Calculations on BaSr2Al2O6 (R32) (temperature: 600) with Boltzmann equation in PET-MAD, on a structure that the potential relaxed and DFT didn't yield a mode-averaged relative phonon linewidth ⟨Γ/ω⟩ (MLFF + BTE, 600 K) of 11.50 %.